DFT results

With r2SCAN+rVV10, we obtain for the TiN/o-Hf0.5Zr0.5O2/TiN stack in short circuit ((001)-oriented Pca2_1 film, Ti-terminated (111) electrodes) (8 cation planes thick, ordered alloy, rock-salt TiN strained to fit the film, abrupt single-domain model, polarization counted from cubic fluorite, with 1 O removed for each outermost cation at its top interface, polarized toward the top interface, at the interface that the polarization points toward) (remark: not checked against measurements; the film reconstructed here) a surface density of contacts between the film's Zr and the electrode's Ti of 13.9 per nm², a shortest distance from a film zirconium atom to an electrode titanium atom of 2.86 Å, an average contact length d_avg from zirconium in the film to titanium in the electrode of 3.23 Å, a surface density of contacts between the film's Hf and the electrode's Ti of 13.9 per nm², a shortest distance from a film hafnium atom to an electrode titanium atom of 2.88 Å and an average contact length d_avg from hafnium in the film to titanium in the electrode of 3.27 Å.